Crystal & Symmetry & System & Method & Remark & Net spin moment of the cell [μB] \\
\hline
rhombohedral BiLi3S3 & R3c & lead dopant on a bismuth site (Pb_Bi), x_Pb = 12.5% & HSEsol & doubtful & 1 \\